[DFT-r2SCAN] P-for-Si substitution at the (111) twin boundary of MnP-structure NiSi, boundary loaded with 0.88 solute atoms per nm² (remark: not checked against measurements): segregation energy from the same sort of site in bulk NiSi (negative if bound) (most stable site) = -0.41 eV